First-principles data

According to r2SCAN+U, Ir3CoSr4O12 (P-1, no. 2) has an elastic stiffness C11 of 248 GPa, an elastic stiffness C12 of 133 GPa, an elastic stiffness C13 of 128 GPa, an elastic stiffness C22 of 227 GPa, an elastic stiffness C23 of 109 GPa and an elastic stiffness C33 of 300 GPa.

According to r2SCAN+rVV10, Cs2LiEuBr6 (Fm-3m) has an elastic stiffness C11 of 36.3 GPa, an elastic stiffness C12 of 14.3 GPa and an elastic stiffness C44 of 10.8 GPa.

At the r2SCAN+rVV10 level, anti-CdCl2-type dicesium oxide shows an elastic stiffness C11 of 27.7 GPa, an elastic stiffness C12 of 11.2 GPa, an elastic stiffness C13 of 10.0 GPa, an elastic stiffness C33 of 16.8 GPa, an elastic stiffness C44 of 5.4 GPa and an elastic stiffness C14 of -1.0 GPa.

At the r2SCAN+U level, AgCoS2O8 (P-1, no. 2) shows an elastic stiffness C44 of 26.7 GPa, an elastic stiffness C55 of 22.7 GPa, an elastic stiffness C66 of 30.5 GPa, an elastic stiffness C14 of -2.6 GPa, an elastic stiffness C15 of -2.1 GPa and an elastic stiffness C16 of 0.4 GPa.

At the r2SCAN level, FeCu2Al7 (P4/mnc) shows an elastic stiffness C11 of 232 GPa, an elastic stiffness C12 of 66.2 GPa, an elastic stiffness C13 of 70.5 GPa, an elastic stiffness C33 of 224 GPa, an elastic stiffness C44 of 91.3 GPa and an elastic stiffness C66 of 60.4 GPa.

According to r2SCAN, RhY6Se3S2 (C2/m, no. 12) has an elastic stiffness C44 of 73.7 GPa, an elastic stiffness C55 of 38.9 GPa, an elastic stiffness C66 of 37.3 GPa, an elastic stiffness C15 of 12.7 GPa, an elastic stiffness C25 of -8.8 GPa and an elastic stiffness C35 of -6.6 GPa.

At the r2SCAN level, Ti4Co2Ni3 (C2/m) shows an elastic stiffness C44 of 63.7 GPa, an elastic stiffness C55 of 49.7 GPa, an elastic stiffness C66 of 88.7 GPa, an elastic stiffness C15 of 35.8 GPa, an elastic stiffness C25 of -16.0 GPa and an elastic stiffness C35 of -23.1 GPa.

At the r2SCAN level, AuCu4Tb (F-43m, no. 216) shows an elastic stiffness C11 of 197 GPa, an elastic stiffness C12 of 101 GPa and an elastic stiffness C44 of 41.0 GPa.